Computed values

[DFT (PBE)] Cu₁₂Sn₂SiGe in Fmm2, -2% biaxial strain in the (010) plane: unit cell dimension a = 8.335 Å, b lattice parameter = 11.37 Å, lattice parameter c = 9.107 Å, density = 8.471 g/cc, average nearest-neighbor distance = 2.569 Å, shortest center-to-vertex distance in the Ge coordination polyhedron = 2.586 Å